First-principles data

r2SCAN run on CuGePS (R3m, no. 160), tin-for-germanium substitution, 1 in 13 finished: density of states within about 0.4 eV of the Fermi level = 0.088 states/eV per atom
PBEsol run on Yb2SnGe2 (P4/mbm, no. 127), neutral germanium vacancy, 30-atom cell (remark: doubtful: the average over energy may be far from the value at the Fermi level itself, and can even change the other way) finished: density of states within about 0.4 eV of the Fermi level = 4.263 states/eV per atom
r²SCAN+D3(BJ)-ATM run on LaScIn (P4/nmm), Zn substituting for In, 1 in 8 finished: density of states within about 0.4 eV of the Fermi level = 1.085 states/eV per atom
r2SCAN run on Nb2IrSi2 (C2/m, no. 12), bismuth-for-silicon substitution (next to 1 Ir, 7 Nb and 1 Si), 1 in 12 finished: density of states within about 0.4 eV of the Fermi level = 0.458 states/eV per atom
r²SCAN+SOC run on L12 PdCu3 (Pm-3m), Au substituting for Cu, 3.7% Au finished: density of states within about 0.4 eV of the Fermi level = 0.342 states/eV per atom
optB88-vdW run on MgLa3Al2 (P-3m1, no. 164) finished: density of states within about 0.4 eV of the Fermi level = 0.801 states/eV per atom
HSEsol run on L12 TaRh3 (Pm-3m) finished: density of states within about 0.4 eV of the Fermi level = 0.353 states/eV per atom
HSE06 run on Sr2Ca3LaTe6 (C2/m, no. 12), potassium-for-strontium substitution, 1 in 6 finished: density of states within about 0.4 eV of the Fermi level = 0.174 states/eV per atom
r²SCAN-L run on YRh2Zn3 (P6/mmm, no. 191), silver-for-rhodium substitution, 1 in 12 finished: density of states within about 0.4 eV of the Fermi level = 0.571 states/eV per atom
r2SCAN run on CrIn2Se4 (Imma, no. 74), neutral chromium on the indium site (6-fold site), 28-atom cell finished: density of states within about 0.4 eV of the Fermi level = 0.311 states/eV per atom, spin polarisation near the Fermi level = 52.71 %, net spin moment of the cell = 18.11 μB, largest spin moment on one atom = 3.508 μB
HSE06 run on Mg3RhAg2 (P4/mmm, no. 123), gold-for-magnesium substitution (13-fold site), 1 in 12 finished: density of states within about 0.4 eV of the Fermi level = 0.261 states/eV per atom
rev-vdW-DF2 run on Mn2PtNi9 (Cmmm, no. 65), neutral nickel vacancy (site 3 of 4), 24-atom cell finished: density of states within about 0.4 eV of the Fermi level = 1.331 states/eV per atom, spin polarisation near the Fermi level = -19.55 %, net spin moment of the cell = 23.89 μB, largest spin moment on one atom = 3.364 μB
r2SCAN run on MgZr3Rh4 (R-3m, no. 166), neutral magnesium on the rhodium site (14-fold site), 32-atom cell finished: density of states within about 0.4 eV of the Fermi level = 0.682 states/eV per atom
SCAN run on Ge4Si5C3 (P3m1, no. 156), neutral germanium on the carbon site (site 2 of 3), 36-atom cell finished: density of states within about 0.4 eV of the Fermi level = 0.142 states/eV per atom
PBEsol+D3(BJ) run on Ca2LaSe3 (P-3m1, no. 164), neutral boron interstitial, 24-atom cell finished: density of states within about 0.4 eV of the Fermi level = 0.234 states/eV per atom
HSE03 run on W2IrCo (P4/mmm, no. 123) finished: density of states within about 0.4 eV of the Fermi level = 0.405 states/eV per atom
r2SCAN run on ScPdZn4 (F-43m), neutral Sc-on-Zn antisite, 24-atom cell finished: density of states within about 0.4 eV of the Fermi level = 0.594 states/eV per atom
LDA run on AlB2-type YB2, platinum-for-yttrium substitution, 1 in 18 finished: density of states within about 0.4 eV of the Fermi level = 0.329 states/eV per atom
HISS run on Fe2Co3Pd3 (P-1, no. 2) finished: density of states within about 0.4 eV of the Fermi level = 0.291 states/eV per atom, spin polarisation near the Fermi level = -28.61 %, largest spin moment on one atom = 3.250 μB
r²SCAN+rVV10 run on 1T-NbSe2 (P-3m1), Ni substituting for Nb, 11.1% Ni finished: density of states within about 0.4 eV of the Fermi level = 0.503 states/eV per atom
HSE06 run on CoAl11 (P-3m1, no. 164), neutral boron interstitial, 48-atom cell finished: density of states within about 0.4 eV of the Fermi level = 0.353 states/eV per atom, spin polarisation near the Fermi level = -7.16 %, largest spin moment on one atom = 1.437 μB
r2SCAN run on Mn2Au3 (Fmmm, no. 69), neutral manganese vacancy, 30-atom cell finished: density of states within about 0.4 eV of the Fermi level = 0.378 states/eV per atom, spin polarisation near the Fermi level = -0.32 %, net spin moment of the cell = 4.375 μB, largest spin moment on one atom = 4.168 μB
SOGGA11 run on Ta2WSnS8 (P1, no. 1) finished: density of states within about 0.4 eV of the Fermi level = 0.377 states/eV per atom
r²SCAN+SOC run on CoSe (R3m, no. 160), bismuth-for-selenium substitution, 1 in 15 finished: density of states within about 0.4 eV of the Fermi level = 0.678 states/eV per atom